At the ωB97M-V//ωB97X-D3(BJ) level, gaseous MoH(CO) (name: carbonylhydridomolybdenum) (remark: the doublet is spin-contaminated, so the true gap may differ much) shows an electronic energy of the S = 1/2 state with respect to the S = 5/2 state of 0.68 eV.